Calculated properties

formula; case; theory; remark; core-level Sb 3d5/2 binding-energy shift (relative to Sb bonded to 3 N in gaseous Sb(NMe2)3) [eV]; final-state (screening) part of the Sb 3d5/2 shift (relative to Sb bonded to 3 N in gaseous Sb(NMe2)3) [eV]
β-Si3N4(0001) with 6.0 NH2 and 6.0 NH per nm²; "Sb atom (in C4H12N2Sb; bonded to 2 N, and to N of the surface) of the adsorbed product of the step N-H* + Sb(NMe2)3 → N-Sb(NMe2)2* + HNMe2, coverage 0.67 per nm²"; r2SCAN ΔSCF on r2SCAN+rVV10 geometries; "not checked against measurements; the product may have lower forms; less sure, as electrons probably drifted into a level that the hole pulls down"; -1.16; -0.92